{"formula": "amorphous InGaZnO4 of low density (4.75 g/cm³)", "case": "O atom (neighbours Ga at 1.79 Å (which has 3 O), Zn at 1.87 Å (3 O), In at 2.18 Å (5 O); 3.29 Å from the defect) at an O vacancy (charge +1; the missing O was bonded to 2 In and 1 Ga; nearest metals In at 1.6 Å, Ga at 1.9 Å, Zn at 2.5 Å, In at 2.8 Å and Ga at 3.0 Å)", "xc": "DFT (r2SCAN)", "remark": "a learned potential made the glass; this form is never the stable one in HSE06", "s-projected atomic spin population (PAW sphere) [electrons]": 0.003, "p-electron spin moment of the atom within its PAW sphere [electrons]": 0.056}